First-principles data

Within r²SCAN, a (10-10)-oriented surface of NiFe4 (space group R-3m) is found to have a surface energy per unit area of 2.56 J/m^2.
Within r2SCAN+rVV10, CdAs2 (space group Pna21) is found to have a ρ_calc of 5.37 g/cm³, an E_hull (compound itself excluded from the hull) of 24 meV per atom and a cohesive energy (E_coh) of 2.59 eV atom⁻¹. Experiment gives CdAs2 (tetragonal, I4122) a density of 5.8 g/cm³.
AlMoZr (space group Cmcm) was studied in r²SCAN, where its ρ_calc equals 6.60 g/cm³, its E_hull (compound itself excluded from the hull) equals 24 meV per atom, its cohesive energy (E_coh) equals 5.34 eV atom⁻¹ and its density of states at the Fermi level equals 0.62 per eV per atom.
rhombohedral perovskite AlBiO3 was studied in r²SCAN, where its magnetic moment per atom equals 0.00 μ_B/atom.